Relaxed structures from a DFT study of Al on Si's site next to Si on Hf's site in HfSiO4 (I41/amd)

They can include metastable forms, forms that only their symmetry keeps from distorting, and reference structures, such as a clean host or a free molecule. Many lattices were held, and may come from another functional. Learned potentials proposed many of the starting structures, and made any amorphous part.

A supercell with the defect (1 Al, 29 Hf, 120 O and 30 Si atoms, charge -2, net moment 1 μB), relaxed in HSE06:
180
Lattice="9.8718 3.2906 8.9562 3.2906 -9.8718 -8.9562 -3.2906 9.8718 -8.9562" pbc="T T T"
O -0.026 0.429 -16.815
Si 0.075 1.637 -15.736
O 1.204 -1.587 -15.249
O 1.329 1.602 -14.775
Hf 3.248 1.645 -14.119
O 3.33 -0.452 -13.783
O -0.079 3.76 -13.081
Si -0.459 1.373 -13.017
Si 3.285 -1.64 -12.681
O 2.074 -4.927 -12.268
O 2.193 1.617 -12.334
O 4.601 1.652 -12.203
O 2.062 -1.612 -11.609
O 4.498 -1.648 -11.598
Si 3.296 -4.926 -11.198
Si 3.313 1.641 -11.207
Hf -0.013 4.841 -11.23
O 6.611 0.424 -10.774
O 6.615 2.869 -10.774
O -0.051 0.348 -10.647
O -0.039 2.969 -10.572
O 3.294 -6.143 -10.124
O 3.289 -3.712 -10.116
O 3.308 0.433 -10.098
O 3.294 2.853 -10.106
Hf 3.289 -8.223 -9.727
Hf 3.289 -1.632 -9.698
Si -0.005 1.643 -9.704
Si 6.587 1.646 -9.707
Hf 3.267 4.93 -9.716
O 1.223 -1.682 -9.265
O 5.368 -1.651 -9.288
O 5.36 4.94 -9.296
O -1.235 5.013 -9.252
O 1.231 4.988 -9.263
O 5.365 -4.935 -8.637
O 1.219 1.618 -8.602
O 5.372 1.645 -8.627
O 7.795 1.648 -8.621
O -1.214 8.212 -8.623
Hf 3.296 -4.928 -8.209
Si 6.583 -1.651 -8.208
Hf 3.273 1.644 -8.223
Si 6.579 4.936 -8.224
Si -0.001 4.956 -8.211
O 3.258 -7.009 -7.832
O 3.306 -2.856 -7.793
O 3.293 -0.433 -7.798
O 3.267 3.719 -7.811
O 3.286 6.156 -7.811
O 6.58 -2.858 -7.121
O 6.581 -0.433 -7.131
O -0.002 3.736 -7.129
O 6.576 3.72 -7.145
O 6.594 6.144 -7.135
O 0.001 6.157 -7.104
Hf 6.589 -4.952 -6.721
Si 3.295 -1.642 -6.713
Hf -0.005 1.646 -6.733
Hf 6.57 1.638 -6.727
Si 3.256 4.937 -6.745
Hf 0.005 8.239 -6.714
O 4.501 -4.958 -6.317
O 2.081 -4.925 -6.332
O 2.074 1.64 -6.3
O 4.5 1.639 -6.31
O 8.645 1.65 -6.325
O 2.083 8.212 -6.311
O 4.511 8.217 -6.302
O 4.483 4.931 -5.69
O 8.721 4.865 -5.673
O 2.077 -1.637 -5.641
O 4.513 -1.623 -5.641
O 8.657 -1.61 -5.613
O 2.066 4.939 -5.644
Si 3.284 -4.945 -5.22
Hf 6.578 -1.647 -5.219
Si 3.288 1.637 -5.224
Si 9.844 1.682 -5.238
Hf 0 4.943 -5.224
Hf 6.509 4.926 -5.243
Si 3.293 8.222 -5.226
O 6.608 -6.131 -4.827
O 6.576 -3.71 -4.804
O 0.004 0.429 -4.808
O 6.585 0.428 -4.81
O 6.569 2.838 -4.842
O 0.003 2.866 -4.813
O -0.016 7.009 -4.796
O 6.602 7.005 -4.822
O 3.308 -3.679 -4.198
O 3.288 2.856 -4.151
O 9.725 2.941 -4.183
O 3.28 7.007 -4.151
O 9.867 -3.701 -4.139
O 3.293 0.428 -4.138
O 9.879 0.498 -4.134
O 3.297 9.429 -4.139
Si 6.58 -4.935 -3.735
Hf 3.295 -1.667 -3.724
Hf 9.872 -1.613 -3.723
Si 0.004 1.65 -3.74
Si 6.579 1.644 -3.73
Hf 3.32 4.932 -3.746
Si 6.58 8.213 -3.727
O 7.852 4.818 -3.484
O 5.353 4.942 -3.433
O 1.217 -1.655 -3.326
O 5.375 -1.637 -3.32
O 7.799 -1.631 -3.313
O 1.215 4.942 -3.322
O 7.798 -4.934 -2.656
O 1.216 1.65 -2.655
O 5.361 1.65 -2.66
O 5.355 8.201 -2.661
O 5.375 -4.937 -2.649
O 7.788 1.652 -2.645
O 7.774 8.239 -2.634
Hf 9.866 -4.93 -2.246
Si 6.584 -1.638 -2.234
Hf 3.299 1.637 -2.234
Hf 9.857 1.696 -2.193
Al 6.619 4.921 -2.247
Hf 3.297 8.223 -2.238
O 3.29 -2.872 -1.851
O 9.869 -2.849 -1.829
O 3.286 -0.44 -1.818
O 9.87 -0.422 -1.831
O 3.304 3.72 -1.832
O 3.3 6.147 -1.834
O 6.595 -2.859 -1.165
O 6.569 10.307 -1.153
O 6.575 -0.432 -1.149
O 6.596 3.674 -1.059
O 6.626 6.185 -1.072
Si 3.289 -1.675 -0.756
Si 3.3 4.935 -0.75
Si 9.87 -1.635 -0.749
Hf 6.577 1.676 -0.711
Hf 6.598 8.192 -0.721
O 11.079 -4.926 -0.353
O 2.074 1.648 -0.326
O 4.497 1.636 -0.35
O 8.652 1.579 -0.3
O 4.503 8.224 -0.33
O 4.505 -1.675 0.326
O 8.662 -1.643 0.337
O 11.087 -1.638 0.326
O 4.5 4.95 0.34
O 8.676 4.911 0.393
Hf 6.576 -1.642 0.738
Hf 6.6 4.936 0.728
Hf 6.581 11.513 0.725
Si 3.299 1.64 0.754
Si 9.874 1.63 0.763
O 6.562 0.419 1.183
O 6.57 2.85 1.21
O 6.579 7.025 1.209
O 6.568 9.462 1.184
O 3.345 0.404 1.795
O 9.882 0.42 1.848
O 9.873 2.841 1.843
O 3.332 2.873 1.802
Hf 9.883 -1.647 2.242
Si 6.565 1.631 2.269
Si 6.578 8.249 2.26
O 7.805 4.945 2.675
O 5.366 4.953 2.66
O 7.8 1.626 3.328
O 7.789 8.261 3.344
O 5.368 1.632 3.361
Hf 9.875 1.64 3.737
Si 6.58 4.953 3.735
O 9.872 -0.443 4.148
O 6.59 3.739 4.82
Hf 6.589 1.646 5.224
O 8.669 1.638 5.631
O 8.661 4.947 6.297
Si 9.878 1.634 6.713
O 9.879 2.862 7.774
